SrCaF5 (space group P4/mmm) | r²SCAN | average net Bader charge per Sr atom 1.74 e | average net Bader charge per Ca atom 1.70 e | average net Bader charge per F atom -0.69 e